* Ca3Sr2Ba2 (#2), (001) surface plane, 17.4 Å thick layer: r2SCAN+SOC (remark: doubtful: it includes the strain energy of another functional's geometry) surface energy γ 0.47 J/m2
* CoPdNi2 (I-4m2), (100) surface, 5.4 Å film: HISS (remark: doubtful: it includes the strain energy of another functional's geometry) surface energy γ 1.18 J/m2